| crystal | space group | case | lab value | method | remark | result |
|---|---|---|---|---|---|---|
| KMoCl3 | C2/c | - | - | r²SCAN+U | - | E_f -1.50 eV atom⁻¹ |
| Cs₄Au₂O | C2/m | - | - | DFT-r2SCAN | - | average volume per atom 38.2 Å^3/atom |
| RbCrF₃ | P3₁21 | - | - | DFT-r2SCAN | - | E_f -2.88 eV atom⁻¹ |
| Cu3TaTe3S | R3m | - | - | DFT-r2SCAN | - | E_f -0.42 eV atom⁻¹ |
| BaNi₂V₂O₈ | R-3 | - | - | DFT-PBEsol | - | E_f -2.09 eV atom⁻¹ |
| LuAlO₃ | Pnma | - | - | G₀W₀@r²SCAN, before the exciton | - | one-shot GW bandgap before subtracting the exciton binding energy 8.68 eV |
| KCoCl₃ | Pm-3m | - | - | r²SCAN+rVV10 | - | average volume per atom 22.6 Å^3/atom |
| KCrSe₂ | Fd-3m | - | - | DFT-r2SCAN | - | average volume per atom 23.2 Å^3/atom |
| HgPdS₂ | P2₁/c | - | - | DFT-r2SCAN | - | average volume per atom 20.9 Å^3/atom |
| Fe₂O₃ | C2/m | - | Fe2O3 (γ, spinel, Fd-3m): saturation moment per atom = 0.46 μB | r²SCAN+U | - | magnetic moment 0.00 μB per atom |
| NiTeO4 | I41md | - | - | r²SCAN+U | - | maximum local moment m_max 1.68 Bohr magnetons; saturation magnetization 0.00 T |
| BHS | Cc | - | - | DFT-r2SCAN | - | average volume per atom 11.3 Å^3/atom |
| La₂Si₂O₇ | C2/m | - | - | DFT-HSE06 | - | computed energy gap 6.23 eV |
| SrPbU₂O₈ | R-3m | - | - | r²SCAN+rVV10 | - | magnetic moment 0.00 μB per atom |
| ScTiO₃ | R3c | - | - | DFT-r2SCAN | - | maximum local moment m_max 0.61 Bohr magnetons; saturation magnetization 0.21 T; Fermi-level spin polarization magnitude 100 %; E(lowest non-FM order) − E(FM) 12 meV per magnetic atom |
| NaMg₂InSe₄ | R-3m | - | - | r²SCAN+rVV10 | - | magnetic moment 0.00 μB per atom |
| O3-type NaCrS₂ | - | - | - | r²SCAN+rVV10 | the magnetic order is undecided | magnetic moment 0.75 μB per atom |
| Cs₂CoPdF₆ | P4/mmm | - | - | r²SCAN+U | - | mass density 5.68 g/cm³; E_hull (compound itself excluded from the hull) 10 meV per atom |
| Cs₂AgTaS₄ | Fddd | - | - | r²SCAN+rVV10 | - | energy liberated on incorporation of O₂ 5.17 eV per molecule; O₂ uptake by weight in the first reaction step 4.6 % |
| LiSc₂Ga | Fm-3m | element: Li | - | DFT-r2SCAN | - | average voltage for full Li extraction 0.49 V; hull distance of the fully Li-depleted structure 211 meV per atom |
| Li₄AlOsO₆ | C2 | - | - | DFT-r2SCAN | - | magnetic moment 0.00 μB per atom |
| FePO₄ | I-43d | - | - | r²SCAN+U | - | magnetic moment 0.00 μB per atom |
| Zr₃Ir₃BiSb₂ | P3m1 | start: r²SCAN | - | G₀W₀@r²SCAN | - | minimum direct G0W0 band gap (r2SCAN starting point) 1.58 eV; direct QP gap minus fundamental QP gap (G_0W_0 from r2SCAN) 0.00 eV |
| Ni2UO6 | P312 | - | - | DFT-r2SCAN | - | magnetic moment 0.22 μB per atom |